## AgPtAu6 (I4/mmm)
r2SCAN+rVV10 results
DOS near EF (about ±0.2 eV): 0.306 states/eV per atom

## Sc2Ge2O5 (P-3m1)
rev-vdW-DF2 results
remark: doubtful
hole conductivity effective mass (directional harmonic mean): 1.803 m0

## K2CeAg2S4 (C2/m), -3% [001] uniaxial strain
DFT-PBEsol results
V/N: 23.2 Å^3/atom

## rock-salt ScN, ε_biax = +1% in the (001) plane, all other strains zero
DFT-r2SCAN results
energy relative to the unstrained structure: 3.313 meV/atom
average in-plane stress (σxx + σyy)/2 (tensile > 0): 4.961 GPa

## TlPbI2Br (Pmmm)
GLLB-SC results
electron effective mass m*: 0.64 m0

## Sr3Fe2O4Br2 (I4/mmm)
DFT-r2SCAN results
mass per unit volume: 5.117 g/cm³
average nearest-neighbor distance: 2.386 Å
unit cell dimension a: 4.014 Å
lattice parameter c: 24.10 Å
average of the 14 shortest interatomic distances from the Br site: 3.572 Å

## Hf2TiO5 (Cmc21), at 6 GPa
DFT-HSE06 results
highest spin moment of any atom: 1.360 μB

## Hf3PdO (Cmcm)
DFT-PBEsol results
DOS near EF (about ±0.2 eV): 0.531 states/eV per atom

## Y2ScNi9 (R-3m), under 1.5 GPa
DFT-PBEsol results
DOS near EF (about ±0.4 eV): 0.989 states/eV per atom
spin polarization ratio near the Fermi energy: -3.88 %
highest spin moment of any atom: 0.058 μB

## MnFeZn2 (I4/mmm), at 3 GPa
r2SCAN+rVV10 results
V/N: 12.6 Å^3/atom

## Y6In3O2 (I4/mmm)
HISS results
theoretical Eg: 0.00 eV

## In6AsN5 (P31m)
PBEsol0 results
V/N: 16.7 Å^3/atom

## Ta2VSiC4 (P3m1)
WC results
DOS near EF (about ±0.2 eV): 0.553 states/eV per atom

## YPd2Al (P6_3/mmc), ε_biax = +1% in the (0001) plane
DFT-r2SCAN results
DOS near EF (about ±0.2 eV): 0.545 states/eV per atom
energy relative to the unstrained structure: 2.086 meV/atom
average in-plane stress (σxx + σyy)/2 (tensile > 0): 1.876 GPa

## TaRe2Ga (P4/mmm)
PET-OMat-S (machine-learned potential) results
B0: 244 GPa

## CsCaBi (P4/nmm), at 3 GPa
DFT-PBEsol results
B0: 30 GPa